| compound | case | functional | remark | result |
|---|---|---|---|---|
| Σ43 (335)[1-10] symmetric tilt grain boundary in CsCl-type NiAl | - | GGA-PBEsol | not checked against measurements; a lower structure may exist; the cut leaves faces that lie above the crystal's plain ones; may depend on the cell's size | W_sep 3.82 J m-2 |
| Ca/Ge co-substituted wurtzite AlN with cation-site fractions of 12.5% Ca and 12.5% Ge | stress-free, one quasi-random Al36Ca6Ge6N48 cell | GGA-PBEsol | - | stiffened longitudinal acoustic velocity along c 9.34 km s⁻¹ |
| clean NiO(100) surface | reaction Ni* + Hacnac(g) → Ni(acnac)* + H* (on O) (acnac = 4-iminopent-2-en-2-olate) at a top Ni atom (originally bonded to 5 O), 1.38 nm² cell | RPBE//r2SCAN+rVV10 | not checked against measurements | ΔE_rxn for the ligand-uptake step 0.37 eV |
| inward diffusion of C at the Ru(0001) surface | 1.7 C atoms/nm², from its most stable site on the surface to that up to 2.15 Å deep | BEEF-vdW + harmonic transition-state theory on rescaled rev-vdW-DF2 geometries and vibrations | - | log₁₀ rate constant (s⁻¹) at 200 °C -3.5; log₁₀ rate constant (s⁻¹) at 300 °C -0.6; log₁₀ rate constant (s⁻¹) at 400 °C 1.4 |